Calculations on O-deficient site (V_O) with added F close to the a-HfO₂/a-InGaZn₄O₇ interface (at a depth of 0.1 Å in amorphous InGaZn₄O₇ from interface 2) with DFT-r2SCAN (remark: one site in one model; a lower structure may be missing; not checked against measurements) yield a fluorine binding energy with respect to interstitial F 4.1 Å into amorphous HfO₂ (positive = bound), Fermi level at the valence-band maximum of amorphous InGaZn₄O₇ of 0.03 eV, a binding energy relative to interstitial F 4.1 Å into amorphous HfO₂, bound positive, midgap Fermi level of amorphous InGaZn₄O₇ of 1.21 eV and an Eb (positive if bound) vs. interstitial F 4.1 Å into amorphous HfO₂, EF at the conduction band minimum of amorphous InGaZn₄O₇ of 1.21 eV.